{"compound": "CsBF4", "space_group": "Pnma", "system": "Ra substituting for Cs, 1 in 4", "method": "HSE06", "remark": "doubtful: it includes the strain energy of another functional's geometry", "ΔE_sub [eV]": 1.62}
{"compound": "HfZrAs2S2", "space_group": "C2, no. 5", "system": "neutral Zr-on-Hf antisite defect, 30 atoms per supercell, pure elements as reference", "method": "PET-OMAD-S (machine-learned potential)", "E_f [eV]": -0.20}
{"compound": "Sc4NiCu2Ga", "space_group": "R-3m, no. 166", "system": "(11-20) slab, film thickness 11.4 Å", "method": "LDA", "remark": "doubtful: it includes the strain energy of another functional's geometry", "surface energy [J/m²]": 1.53}
{"compound": "BaAgSi", "space_group": "P213, no. 198", "system": "(001) slab, film thickness 13.6 Å", "method": "TASK", "electronic DOS in a window of about ±0.2 eV centered on the Fermi energy [states/eV per atom]": 0.459}